DFT results

Crystal; Symmetry; Case; Functional; Remark; Highest zone-center phonon [cm-1]
Au₂SnCuIn₂; P-4m2; -; HSE06; without LO-TO splitting; 156
HfRhAu₂; P4/mmm; -; BEEF-vdW; without LO-TO splitting; 167
In₂GaN₃; P3m1; -; PET-OMAD-S (machine-learned potential); without LO-TO splitting; 648
BaRuRhP₂; I-4m2; -; SevenNet-l3i5 (machine-learned potential); without LO-TO splitting; 360
Nb₁₀MnRe; I4/mmm; -; r2SCAN; without LO-TO splitting; 252
GaSbO4; P2/c; -; MACE-MPA-0 (machine-learned potential); without LO-TO splitting; 723
Sc3GaN4; Cmmm; -0.5% biaxial strain in the (010) plane; PET-OMAD-S (machine-learned potential); without LO-TO splitting; 679
TiIrCoAl; F-43m; at a pressure of 4 GPa; r2SCAN; without LO-TO splitting; 340
SrMgS2O8; R-3; -; HISS; without LO-TO splitting; 1248
Cd₅HgSe₆; P31m; -; PBEsol; without LO-TO splitting; 192
Sn₂Ge₂S₃Se; Cm; under biaxial strain of +2% in the (001) plane, other dimensions fixed; PBEsol; without LO-TO splitting; 230
PbNb2GaSb2; P-4m2; on the lattice of GeNb2GaSb2; PET-OMat-S (machine-learned potential); without LO-TO splitting; 249
SnGeSeTe; R3m; at a pressure of 0.5 GPa; r2SCAN; without LO-TO splitting; 178
KLiAgVTe₄; I-4; constrained to the KNaLiVTe₄ lattice; r2SCAN; without LO-TO splitting; 289
MgPt₅As; P4/mmm; -; vdW-DF-C09; without LO-TO splitting; 300
chalcopyrite zinc tin antimonide; -; (001) biaxial strain, ε = +1.2%; optPBE-vdW; without LO-TO splitting; 182
HfRuTiSi₂; I-4m2; constrained to the HfRuNiSi₂ lattice; HISS; without LO-TO splitting; 680
Tl₂CdZnF₆; Fm-3m; constrained to the Cs₂CdZnF₆ lattice; PET-MAD-S 1.6 (machine-learned potential); without LO-TO splitting; 454
SrBaBr₂; R-3m; constrained to the SrCaBr₂ lattice; r2SCAN; without LO-TO splitting; 164
cesium hexafluoroiodate(V); R-3; (10-10) biaxial strain, ε = -2%; PBEsol; without LO-TO splitting; 557
InSBr; C2/m; -; rVV10; without LO-TO splitting; 294
FeCuC5N6O; I4mm; -; r2SCAN; without LO-TO splitting; 2280
CaAuAs; P-6m2; +4.5% [1-100] uniaxial strain, lateral dimensions fixed; optPBE-vdW; without LO-TO splitting; 148
LaYAl₂In₂; P-3m1; -; r2SCAN; without LO-TO splitting; 285